formula; space group; theory; volume [Å³/atom]
Ti₂GeN; R3̄m, rhombohedral; PET-OMat-S (machine-learned potential); 13
AgHgPS₄; I4̄, tetragonal; PET-MAD-S 1.6 (machine-learned potential); 25
LaYPo₂; P4/mmm, tetragonal; r²SCAN-L; 34
Sc₄Sn₂N; I4/mmm, tetragonal; r²SCAN+D3(BJ); 20
Lu₂Cu₂SrPbSe₆; Amm2, orthorhombic; PET-OMat-S (machine-learned potential); 24
Sr2Pd3ZnAl2Ga2; I212121; HSE; 20
Ag4In; R-3m; r²SCAN; 19
InSb₃Se₂Te₄; Pm, monoclinic; r²SCAN+D3(BJ); 31